Computed values

Compound, Case, Method, Remark, Thermochemical threshold energy at 0 K [eV]
the gas-phase ion-pair formation e⁻ + InMe2(OiPr) → InMe2⁺ + OiPr⁻ + e⁻, -, r2SCAN-D4//ωB97X-D3(BJ), not checked against measurements, 7.47
Cl-atom loss on electron ionization of gaseous ZrCl(OH)3 (products: Zr(OH)3⁺ + Cl + 2 e⁻), -, PBE0-D3(BJ)//ωB97X-D3(BJ), not checked against measurements, 11.42
gas-phase dissociative ionization e⁻ + CoCp(CO)(N2) → CoCp(N2)⁺ + CO + 2 e⁻, -, r2SCAN-D4//ωB97X-D3(BJ), not checked against measurements; a ground state's spin is unsure, 8.98
gas-phase dissociative ionization e⁻ + ZnEt(OSiH3) → Zn(OSiH3)⁺ + C2H5 + 2 e⁻, -, PBE0-D3(BJ)//ωB97X-D3(BJ), not checked against measurements, 11.66
gas-phase dissociative ionization e⁻ + SiMe(OH)2 → SiMe(OH) + OH⁺ + 2 e⁻, -, B2GP-PLYP-D3(BJ)//ωB97X-D3(BJ), not checked against measurements, 16.88
gas-phase dissociative electron attachment e⁻ + CoMe(CO)2 → Co(CO)2 + CH3⁻, -, ωB97M-V//ωB97X-D3(BJ), not checked against measurements; the double hybrid and the other functionals disagree, 1.91
H-atom loss on electron ionization of gaseous CH3Cl (products: CH2Cl⁺ + H + 2 e⁻), -, r2SCAN-D4//ωB97X-D3(BJ), -, 12.91
gas-phase dissociative electron attachment e⁻ + MoCl4(NEt2) → MoCl4 + NEt2⁻, -, ωB97M-V//ωB97X-D3(BJ), not checked against measurements, 1.09
"dissociative electron ionisation of an isolated SbH2Cl molecule giving neutral SbH2, Cl⁺ and 2 outgoing electrons", -, CCSD(T)//ωB97X-D3(BJ), not checked against measurements, 16.08
the gas-phase ion-pair formation e⁻ + RuBr2(CO)4 → RuBr2(CO)3⁻ + CO⁺ + e⁻, -, PBE0-D3(BJ)//ωB97X-D3(BJ), not checked against measurements, 12.38
the gas-phase dissociative electron attachment e⁻ + SiMe2(SMe) → SiMe(SMe) + CH3⁻, -, r2SCAN-D4//ωB97X-D3(BJ), not checked against measurements, 2.33
gas-phase EI fragmentation pathway SnF4(CO) + e⁻ → [SnF4]⁺ + CO + 2e⁻, -, B2GP-PLYP-D3(BJ)//ωB97X-D3(BJ), not checked against measurements, 14.50
Cl-atom loss on electron ionization of gaseous ScFCl2 (products: ScFCl⁺ + Cl + 2 e⁻), -, CCSD(T)//ωB97X-D3(BJ), not checked against measurements, 12.39
the gas-phase dissociative electron attachment e⁻ + RuH2(CO)4 → RuH2(CO)3⁻ + CO, -, r2SCAN-D4//ωB97X-D3(BJ), not checked against measurements, -0.17
formation of the Hf(SH)3⁺/SH⁻ ion pair in electron collisions with free Hf(SH)4 molecules, -, PBE0-D3(BJ)//ωB97X-D3(BJ), not checked against measurements, 8.84
"dissociative attachment of a free electron to CCl3O (gas phase, products COCl2⁻ and Cl)", parent molecule: trichloromethoxy radical, CCSD(T)//ωB97X-D3(BJ), not checked against measurements, -1.93